At the HSE06-D3(BJ)//r²SCAN+rVV10 level, tris(acetylacetonato)ruthenium adsorbed on a full inhibitor layer of (dimethylamino)trimethylsilane (bound by SiMe3(NMe2) + H* → SiC3H9* + C2H7N; 0.7 per nm²) on model SiOCH: methylated a-SiO2, 2.8 Si-CH3 nm⁻², 1.4 OH nm⁻² (1.45 nm² cell) (remark: not checked against measurements; crowded by its periodic images; one patch of a glass that a learned potential made; the slab may have a lower form) shows an energy change on adsorption of the intact molecule (negative if bound) of -1.25 eV.